Calculated properties

crystal, system, functional, highest occupied orbital energy (1.5 Å apart) [eV], highest occupied orbital energy (1.6 Å apart) [eV], highest occupied orbital energy (1.8 Å apart) [eV], highest occupied orbital energy (2 Å apart) [eV], highest occupied orbital energy (2.2 Å apart) [eV]
isolated neutral Lu–Ta atom pair, lowest electronic state found, scalar-relativistic r2SCAN, -3.33, -3.22, -2.93, -3.41, -3.37